* beta-Hg(IO3)2: DFT (r2SCAN) net magnetization 0.00 Bohr magnetons per atom
* Zr4Ga3Ge [Pmm2]: DFT (r2SCAN) net magnetization 0.00 Bohr magnetons per atom